DFT results

Task: estimate the r2SCAN+rVV10 result for monoclinic (P21/c) Hf0.5Zr0.5O2 with Ge on 6.25% of the cation sites and Ti on 6.25% of the cation sites (stress-free, one quasi-random Hf14Zr14Ge2Ti2O64 cell) (remark: not checked against measurements).
Answer: shortest cell edge in the pseudocubic setting 5.081 angstrom, middle pseudocubic lattice parameter 5.125 angstrom and long-axis lattice parameter of the pseudocubic cell 5.309 angstrom

Q: What does r2SCAN+rVV10 give for (La, Sc)-codoped HfO2 in the antipolar Pbca structure (6.25% and 6.25% cation substitution, respectively, with compensating vacancies at 3.12% of O sites) (stress-free, one quasi-random Hf28La2Sc2O62 cell) (remark: not checked against measurements)?
A: The shortest cell edge in the pseudocubic setting is 5.008 angstrom, the middle pseudocubic lattice parameter is 5.100 angstrom and the long-axis lattice parameter of the pseudocubic cell is 5.243 angstrom.

Task: estimate the r²SCAN result for tetragonal (P42/nmc) ZrO2 doped with 37.5 at.% Ce (cation basis) (stress-free, one quasi-random Zr20Ce12O64 cell).
Answer: shortest cell edge in the pseudocubic setting 5.224 angstrom, middle pseudocubic lattice parameter 5.238 angstrom and long-axis lattice parameter of the pseudocubic cell 5.325 angstrom

Q: What does r2SCAN+rVV10 give for Y,F-codoped t-HfO2 (P42/nmc) with 12.5% Y on the cation sublattice and 6.25% F on the anion sublattice (stress-free, one quasi-random Hf28Y4O60F4 cell) (remark: not checked against measurements; the tetragonal cell is distorted, and is tetragonal only on average)?
A: The shortest cell edge in the pseudocubic setting is 5.096 angstrom, the middle pseudocubic lattice parameter is 5.100 angstrom and the long-axis lattice parameter of the pseudocubic cell is 5.218 angstrom.

Task: estimate the r2SCAN+rVV10 result for monoclinic HfO2, space group P21/c, doped with beryllium (3.12% of cation sites) and containing 1.56% compensating oxygen vacancies (clamped to the polar phase's (001) plane at 0% biaxial strain, in its own lowest orientation, one quasi-random Hf31BeO63 cell) (remark: not checked against measurements).
Answer: shortest cell edge in the pseudocubic setting 5.032 angstrom, middle pseudocubic lattice parameter 5.232 angstrom and long-axis lattice parameter of the pseudocubic cell 5.243 angstrom

Task: estimate the DFT-LDA result for tetragonal (P42/nmc) Hf0.5Zr0.5O2 doped with 6.25 at.% Ce (cation basis) (clamped to the polar phase's (111) plane at +2% biaxial strain, in its own lowest orientation, one quasi-random Hf15Zr15Ce2O64 cell) (remark: not checked against measurements; the tetragonal cell is distorted, and is tetragonal only on average).
Answer: shortest cell edge in the pseudocubic setting 5.055 angstrom, middle pseudocubic lattice parameter 5.097 angstrom and long-axis lattice parameter of the pseudocubic cell 5.184 angstrom

Q: What does r²SCAN give for monoclinic (P21/c) ZrO2 with Ti on 12.5% of the cation sites (clamped to the polar phase's (111) plane at -2% biaxial strain, in its own lowest orientation, one quasi-random Zr28Ti4O64 cell) (remark: not checked against measurements; the monoclinic phase is strongly distorted)?
A: The shortest cell edge in the pseudocubic setting is 5.051 angstrom, the middle pseudocubic lattice parameter is 5.148 angstrom and the long-axis lattice parameter of the pseudocubic cell is 5.369 angstrom.

Q: What does GGA-PBEsol give for antipolar orthorhombic (Pbca) HfO2 with uncompensated vacancies on 1.56% of the O sites (clamped to the polar phase's (001) plane at -2% biaxial strain, in its own lowest orientation, Hf32O63 cell) (remark: not checked against measurements)?
A: The shortest cell edge in the pseudocubic setting is 4.916 angstrom, the middle pseudocubic lattice parameter is 5.122 angstrom and the long-axis lattice parameter of the pseudocubic cell is 5.220 angstrom.

Q: What does r²SCAN give for Cd-doped tetragonal (P42/nmc) Hf0.5Zr0.5O2 with Cd on 3.12% of cation sites and compensating vacancies on 1.56% of O sites (stress-free, one quasi-random Zr16Hf15CdO63 cell) (remark: not checked against measurements)?
A: The shortest cell edge in the pseudocubic setting is 5.085 angstrom, the middle pseudocubic lattice parameter is 5.086 angstrom and the long-axis lattice parameter of the pseudocubic cell is 5.207 angstrom.

Task: estimate the DFT-LDA result for antipolar orthorhombic (Pbca) Hf0.5Zr0.5O2 with Si on 6.25% of the cation sites (clamped to the polar phase's (001) plane at +2% biaxial strain, in its own lowest orientation, one quasi-random Hf15Zr15Si2O64 cell) (remark: not checked against measurements).
Answer: shortest cell edge in the pseudocubic setting 4.868 angstrom, middle pseudocubic lattice parameter 5.079 angstrom and long-axis lattice parameter of the pseudocubic cell 5.331 angstrom

Task: estimate the DFT-LDA result for tetragonal (P42/nmc) ZrO2 doped with 18.8 at.% Sn (cation basis) (stress-free, one quasi-random Zr26Sn6O64 cell) (remark: not checked against measurements).
Answer: shortest cell edge in the pseudocubic setting 5.039 angstrom, middle pseudocubic lattice parameter 5.040 angstrom and long-axis lattice parameter of the pseudocubic cell 5.163 angstrom

Task: estimate the GGA-PBEsol result for t-ZrO2 (P42/nmc) with 3.12% N on the anion sites and 1.56% compensating O vacancies (per O site) (clamped to the polar phase's (111) plane at +2% biaxial strain, in its own lowest orientation, Zr32O61N2 cell) (remark: not checked against measurements; the tetragonal cell is distorted, and is tetragonal only on average).
Answer: shortest cell edge in the pseudocubic setting 5.105 angstrom, middle pseudocubic lattice parameter 5.130 angstrom and long-axis lattice parameter of the pseudocubic cell 5.210 angstrom

Task: estimate the HSE result for ZrO2, tetragonal, S.G. P42/nmc, cation sites 6.25% Al and 6.25% V (stress-free, one quasi-random Zr28Al2V2O64 cell) (remark: not checked against measurements; the tetragonal cell is distorted, and is tetragonal only on average).
Answer: shortest cell edge in the pseudocubic setting 5.060 angstrom, middle pseudocubic lattice parameter 5.075 angstrom and long-axis lattice parameter of the pseudocubic cell 5.218 angstrom

Q: What does GGA-PBEsol give for t-Hf0.5Zr0.5O2 (space group P42/nmc) with 6.25% Sn on cation sites and 1.56% uncompensated V_O per O site (stress-free, one quasi-random Hf15Zr15Sn2O63 cell) (remark: not checked against measurements)?
A: The shortest cell edge in the pseudocubic setting is 5.066 angstrom, the middle pseudocubic lattice parameter is 5.066 angstrom and the long-axis lattice parameter of the pseudocubic cell is 5.196 angstrom.

Q: What does GGA-PBEsol give for monoclinic P21/c HfO2 co-doped with Ga (12.5%) and Nb (12.5%) on the cation sublattice (stress-free, one quasi-random Hf24Ga4Nb4O64 cell) (remark: not checked against measurements)?
A: The shortest cell edge in the pseudocubic setting is 5.054 angstrom, the middle pseudocubic lattice parameter is 5.098 angstrom and the long-axis lattice parameter of the pseudocubic cell is 5.277 angstrom.

Task: estimate the GGA-PBEsol result for Y,Ce-codoped t-HfO2 (P42/nmc) with 6.25% Y and 3.12% Ce on the cation sublattice and 1.56% of O sites vacant for charge compensation (stress-free, one quasi-random Hf29Y2CeO63 cell).
Answer: shortest cell edge in the pseudocubic setting 5.083 angstrom, middle pseudocubic lattice parameter 5.098 angstrom and long-axis lattice parameter of the pseudocubic cell 5.152 angstrom

Task: estimate the r²SCAN result for the polar o-phase of ZrO2 (Pca2₁) (clamped to the polar phase's (001) plane at 0% biaxial strain, in its own lowest orientation) (remark: not checked against measurements).
Answer: shortest cell edge in the pseudocubic setting 5.072 angstrom, middle pseudocubic lattice parameter 5.097 angstrom and long-axis lattice parameter of the pseudocubic cell 5.286 angstrom

Q: What does r²SCAN give for monoclinic (P21/c) ZrO2 with Mg on 3.12% of the cation sites and compensating vacancies on 1.56% of the O sites (clamped to the polar phase's (001) plane at -1% biaxial strain, in its own lowest orientation, one quasi-random Zr31MgO63 cell) (remark: not checked against measurements)?
A: The shortest cell edge in the pseudocubic setting is 5.019 angstrom, the middle pseudocubic lattice parameter is 5.224 angstrom and the long-axis lattice parameter of the pseudocubic cell is 5.359 angstrom.

Task: estimate the GGA-PBEsol result for La-doped tetragonal (P42/nmc) HfO2 with La on 12.5% of cation sites and compensating vacancies on 3.12% of O sites (clamped to the polar phase's (111) plane at +2% biaxial strain, in its own lowest orientation, one quasi-random Hf28La4O62 cell) (remark: not checked against measurements; the tetragonal cell is distorted, and is tetragonal only on average).
Answer: shortest cell edge in the pseudocubic setting 5.162 angstrom, middle pseudocubic lattice parameter 5.163 angstrom and long-axis lattice parameter of the pseudocubic cell 5.217 angstrom

Q: What does DFT-LDA give for Ba-doped tetragonal (P42/nmc) Hf0.5Zr0.5O2 with Ba on 3.12% of cation sites and compensating vacancies on 1.56% of O sites (clamped to the polar phase's (001) plane at +1% biaxial strain, in its own lowest orientation, one quasi-random Zr16Hf15BaO63 cell) (remark: not checked against measurements; the tetragonal cell is distorted, and is tetragonal only on average)?
A: The shortest cell edge in the pseudocubic setting is 5.043 angstrom, the middle pseudocubic lattice parameter is 5.049 angstrom and the long-axis lattice parameter of the pseudocubic cell is 5.269 angstrom.

Q: What does r2SCAN+rVV10 give for non-polar orthorhombic (Pbcn) HfO2 with Si on 6.25% of the cation sites (clamped to the polar phase's (001) plane at -3% biaxial strain, in its own lowest orientation, one quasi-random Hf30Si2O64 cell) (remark: not checked against measurements)?
A: The shortest cell edge in the pseudocubic setting is 4.838 angstrom, the middle pseudocubic lattice parameter is 5.112 angstrom and the long-axis lattice parameter of the pseudocubic cell is 5.661 angstrom.

Q: What does GGA-PBEsol give for the polar Pca2₁ phase of Hf0.5Zr0.5O2 with 3.12 cat.% Mg and compensating vacancies on 1.56% of O sites (clamped to the polar phase's (001) plane at 0% biaxial strain, in its own lowest orientation, one quasi-random Zr16Hf15MgO63 cell) (remark: not checked against measurements)?
A: The shortest cell edge in the pseudocubic setting is 5.033 angstrom, the middle pseudocubic lattice parameter is 5.068 angstrom and the long-axis lattice parameter of the pseudocubic cell is 5.234 angstrom.

Q: What does DFT-LDA give for monoclinic HfO2, space group P21/c, doped with yttrium (6.25% of cation sites) and containing 1.56% compensating oxygen vacancies (clamped to the polar phase's (001) plane at -3% biaxial strain, in its own lowest orientation, one quasi-random Hf30Y2O63 cell) (remark: not checked against measurements)?
A: The shortest cell edge in the pseudocubic setting is 4.843 angstrom, the middle pseudocubic lattice parameter is 5.038 angstrom and the long-axis lattice parameter of the pseudocubic cell is 5.352 angstrom.

Q: What does DFT-LDA give for polar o-ZrO2 with 6.25% of the cations replaced by Ce (clamped to the polar phase's (001) plane at 0% biaxial strain, in its own lowest orientation, one quasi-random Zr30Ce2O64 cell) (remark: not checked against measurements)?
A: The shortest cell edge in the pseudocubic setting is 5.043 angstrom, the middle pseudocubic lattice parameter is 5.059 angstrom and the long-axis lattice parameter of the pseudocubic cell is 5.229 angstrom.